Calculated properties

According to RPBE, the fcc Ir Σ5(001) twist GB with Al solute (number of solute atoms per unit GB area = 1.35 nm⁻²) (remark: the same calculation in r2SCAN missed its lab check) has a minimum segregation energy over all sites, relative to the most stable bulk Ir site (negative if bound) of -0.21 eV.